With DFT (PBE), we obtain for Hf2ZrSiO8 in P2 a conduction-band effective mass of 0.93 m₀.
With DFT (PBEsol), we obtain for tetragonal MgKSb in P4/nmm a conduction-band effective mass of 0.28 m₀.
Calculations on a free-standing 2D crystal of PtSnS4 with DFT (PBEsol) yield a conduction-band effective mass of 0.52 m₀.
Calculations on orthorhombic Ti2N2O in Cmc21 (uniaxially strained by -1% along [100]) with DFT (PBE) (remark: doubtful: the k-points may have missed a band edge, or a crossing of bands) yield a conduction-band effective mass of 0.94 m₀.
With PBE+D3(BJ), we obtain for trigonal Mo2W2Se5Te3 in P3m1 (sheared by +1.2% between the [11-20] and [1-100] axes) (remark: doubtful: the gap is so narrow that the bands may be inverted) a conduction-band effective mass of 0.65 m₀.
With RPBE, we obtain for rhombohedral InLiAsCl in R3m a conduction-band effective mass of 0.11 m₀.
Calculations on rhombohedral WHfLi2O6 in R3 (uniaxially strained by -3% along [0001]) with DFT (PBE) (remark: doubtful) yield a conduction-band effective mass of 1.23 m₀.
Calculations on SrCaHf2O6 in P4/mmm (on the lattice of SrCaTi2O6) with DFT (LDA) yield a conduction-band effective mass of 0.41 m₀.
With DFT (r2SCAN), we obtain for rhombohedral indium sesquioxide in R-3 a conduction-band effective mass of 0.21 m₀. Measurements on In2O3 (Ia-3) find an electron mass of 0.3 m_e (density-of-states).
Calculations on Sc2TaVO8 in I-4 (-3% biaxial strain in the (001) plane) with r2SCAN+D3(BJ) yield a conduction-band effective mass of 3.44 m₀.
Calculations on orthorhombic V3GeTe5Se in Fmm2 (sheared by +4.5% between the [010] and [001] axes) with DFT (PBE) yield a conduction-band effective mass of 0.51 m₀.
With BLYP, we obtain for rhombohedral AlScLa2O6 in R-3 (biaxially strained by +1.6% in the (0001) plane) a conduction-band effective mass of 2.76 m₀.
With rVV10, we obtain for orthorhombic AlB3N4 in Amm2 a conduction-band effective mass of 0.90 m₀.
With DFT (LDA), we obtain for a free-standing 2D crystal of Hf2TeSeS2 (+0.5% equibiaxial in-plane strain) a conduction-band effective mass of 0.39 m₀.
Calculations on trigonal Mo2W2S7Se in P3m1 (biaxially strained by -1.5% in the (0001) plane) with PBE+D3(BJ) yield a conduction-band effective mass of 0.51 m₀.
With DFT (PBE), we obtain for rhombohedral SnHfZn2O6 in R3 (biaxially strained by -0.8% in the (10-10) plane) a conduction-band effective mass of 0.28 m₀.
Calculations on cubic AlGe2TaO6 in Fm-3m with mBJ yield a conduction-band effective mass of 0.33 m₀.
Calculations on rhombohedral cadmium metagermanate in R-3c with DFT (r2SCAN) yield a conduction-band effective mass of 0.21 m₀.
With DFT (PBEsol), we obtain for monoclinic ZnCaO2 in C2/m a conduction-band effective mass of 0.33 m₀.
With revPBE+D3(BJ), we obtain for Li2PbMgP2O8 in P-3 (remark: doubtful) a conduction-band effective mass of 0.74 m₀.
With DFT (r2SCAN), we obtain for monoclinic W2InCuO8 in P2 (uniaxial [001] strain of +2%, laterally clamped) a conduction-band effective mass of 2.12 m₀.
Calculations on cubic potassium bromoplatinate with DFT (PBE) yield a conduction-band effective mass of 0.51 m₀.
Calculations on tetragonal WSnLi2O6 in P4/m (P = 2.5 GPa) with LAK (remark: doubtful) yield a conduction-band effective mass of 1.76 m₀.
Calculations on rhombohedral RuLaCa2O6 in R-3 with DFT (PBE) yield a conduction-band effective mass of 0.92 m₀.
Calculations on Cd3Hg3Be5ZnS12 in P31m with DFT (PBE) yield a conduction-band effective mass of 0.17 m₀.
Calculations on trigonal ZnCdSSe in P3m1 with DFT (LDA) yield a conduction-band effective mass of 0.08 m₀.
Calculations on tetragonal SnSi4Ge5 in I-4 (uniaxial [001] strain of +1.6%, laterally clamped) with GLLB-SC yield a conduction-band effective mass of 0.27 m₀.
Calculations on TiO2(B) in C2/m with GFN1-xTB (tight binding) (remark: doubtful) yield a conduction-band effective mass of 2.45 m₀. As measured, TiO2 (anatase, I41/amd) has an electron mass of 1 m_e (approximate).
With DFT (PBE), we obtain for rhombohedral Hg4MgS5 in R3m (remark: doubtful: the gap is so narrow that the bands may be inverted) a conduction-band effective mass of 0.04 m₀.
With GLLB-SC, we obtain for HfO2 in C2/m (-1.6% biaxial strain in the (100) plane) (remark: doubtful) a conduction-band effective mass of 0.53 m₀.
Calculations on orthorhombic Hf2SrBaO6 in Imm2 with DFT (PBEsol) yield a conduction-band effective mass of 0.55 m₀.
Calculations on orthorhombic Zr2HfBa3O9 in Pmm2 (constrained to the Ba3HfTi2O9 lattice) with DFT (PBE) yield a conduction-band effective mass of 0.49 m₀.